When an O atom (bonded to 3 In; 3.13 Å from the defect) at an O vacancy holding one H (charge -1; as H on metal; the missing O was bonded to 3 In; nearest metals In at 1.5 Å, In at 2.1 Å, In at 2.4 Å, Zn at 2.4 Å and In at 3.6 Å) in amorphous indium-zinc oxide (2:1 In:Zn) is calculated with LAK on r²SCAN geometries (remark: such values missed their lab check; a learned potential made the glass; it may ionize in a larger cell; metals trap two of the electrons, and in HSE06 such forms are almost never as stable as charge +1; includes a lasting rearrangement of the glass), the electric quadrupole coupling constant C_Q of the O-17 nucleus is -4.58 MHz. We ran PBEsol ΔSCF on r²SCAN geometries on interstitial B in monoclinic HfO2 (space group P21/c) (charge -1, atom: B with 1 O at 1.41 Å and 3 Hf at 2.31 to 2.42 Å, part of the defect) (remark: such values missed their lab check, which had only other elements) and found that its B 1s BE shift referenced to the boron-on-hafnium defect with charge -1 is -3.75 eV. We ran ωB97M-V//PBE0-D3(BJ) on the gas-phase reaction SiH3(StBu) → SiH3(SH) + Me2C=CH2 (remark: not checked against measurements) and found that its ΔH(298 K) of reaction is 73.4 kJ/mol, its reaction Gibbs energy, ΔrG, at T = 298 K and p = 1 bar is 21 kJ/mol, its reaction Gibbs energy, ΔrG, at T = 500 K and p = 1 bar is -15 kJ/mol and its reaction Gibbs energy, ΔrG, at T = 700 K and p = 1 bar is -50 kJ/mol. We ran r²SCAN on r²SCAN+rVV10 geometries on one Ne atom in a-SiO2 with OH:Si = 1:6 (Si36O75H6 cell) (energetically preferred site in one glass model, centered 3.27 Å from the nearest atom of the unperturbed network, closest approach Ne–O at 3.27 Å) (remark: not checked against measurements; the glass is a bond-switching model) and found that its binding energy of the dissolved species in the host (free gas as zero, negative if bound) is -0.07 eV. We ran r²SCAN-D4/SMD//B3LYP-D4 with 12 explicit outer waters on the aqueous half-reaction [VCl(H2O)5]²⁺ + e⁻ ⇌ [VCl(H2O)5]⁺ (remark: the method's mean absolute error on like measurements is 0.30 V) and found that its standard reduction potential vs. SHE is -0.34 V. When the Mg + Cd system (two neutral atoms in free space) (lowest-energy state found, ratio of the interatomic potential to the unscreened nuclear repulsion) is calculated with scalar-relativistic r²SCAN (remark: not checked against measurements), the φ(r = 0.5 Å) is 0.0668, the φ(r = 0.6 Å) is 0.0457, the φ(r = 0.7 Å) is 0.0326, the φ(r = 0.8 Å) is 0.0240, the φ(r = 0.9 Å) is 0.0174 and the φ(r = 1 Å) is 0.0124. When a C atom (in a molecule with no bond to the surface; bonded to H, O and 2 C) of intact adsorbed iPrOH on silylated SiO2 (α-cristobalite, (101) face) with 2.4 –OSi(CH₃)₃ and 2.4 residual OH per nm² (surface concentration Γ = 0.61 nm⁻²) is calculated with r²SCAN ΔSCF on r²SCAN+rVV10 geometries (remark: not checked against measurements; one of several forms of this termination), the core-level C 1s binding-energy shift (relative to C bonded to H, O and 2 C in gaseous iPrOH) is -0.92 eV, the initial-state part of the C 1s shift (relative to C bonded to H, O and 2 C in gaseous iPrOH) is 0.08 eV and the final-state (screening) part of the C 1s shift (relative to C bonded to H, O and 2 C in gaseous iPrOH) is -1.00 eV. We ran r²SCAN+rVV10 on one Mn atom on a free-standing octahedral (1T) HfS2 monolayer missing one S atom from its upper face (relaxed adsorption geometry, approach from above, periodic sheet of 47 atoms) (remark: the spin state depends on the k-mesh) and found that its highest occupied level relative to vacuum on the atom side is -4.93 eV and its LUMO energy relative to the vacuum level on the atom's side is -4.75 eV. We ran rev-vdW-DF2//r²SCAN+rVV10 on the reaction In(hfac)2* + F* + Hhfac(g) → In(hfac)3* + HF(g) at a top In atom (originally bonded to 6 F) on InF3(01-12) (1.17 nm² surface cell) (remark: not checked against measurements; a state may be metastable; crowded by its periodic images) and found that its ΔE of ligand uptake is 0.43 eV. We ran ωB97M-V without VV10//ωB97X-D3(BJ) on gaseous ClNO (name: nitrosyl chloride) and found that its μ_tot is 1.74 D. When the etch step (*Ge)(*Si)SiCl2 + HCl(g) → (*Si)SiCl3 + *GeH (HCl breaking the Si-Ge back bond; once the site has reacted with 1 Cl2; Ge in place of one of the site's Si neighbours) on Si(100)-(2×1), with one Cl on each dimer atom (1.18 nm² cell) is calculated with transition-state theory on r²SCAN+rVV10 (remark: this method missed its lab check on barriers; includes the strain of a crowded layer), the log10 of the rate per vacant site in s⁻¹ for barrier crossing from the gas phase, 1 Torr and 25 °C is -18.8, the log10 of the rate per vacant site in s⁻¹ for barrier crossing from the gas phase, 1 Torr and 250 °C is -9.6, the log10 of the rate per vacant site in s⁻¹ for barrier crossing from the gas phase, 1 Torr and 600 °C is -4.5 and the common logarithm of the elementary-step rate constant in s⁻¹ at 25 °C, referenced to the adsorbed state is -11.5. We ran PBE0-D3(BJ) on the gas-phase reaction Si(NMe2)3(NEt2) → SiH(NMe2)3 + EtN=CHMe and found that its absolute wavenumber of the transition state's imaginary normal mode is 531 1/cm, its internuclear distance of the partially broken C-H bond in the activated complex is 1.916 Å, its internuclear distance of the partially broken Si-N bond in the activated complex is 1.916 Å and its Si···H separation in the TS structure for the nascent bond is 1.669 Å.